Computed values

At the r²SCAN level, IrO3 [#182] shows an Ir 5d partial density of states at the Fermi level per eV per Ir atom of 1.03 and an O 2p partial density of states at the Fermi level per eV per O atom of 0.48.

At the r²SCAN level, IrNbPd [#63] shows a dip position in the reflection spectrum of 720 nm and a R at the reflectance dip of 54 %.

At the r2SCAN+rVV10 level, Tl3Y3NpS8 [R-3m] shows a shortest Np–S distance of 2.70 Å, a shortest Y–S distance of 2.74 Å and a shortest Tl–S distance of 3.22 Å.

At the r2SCAN+rVV10 level, AgSeSn [#14] shows a shortest Ag–Se distance of 2.66 Å and a shortest Sn–Se distance of 2.70 Å.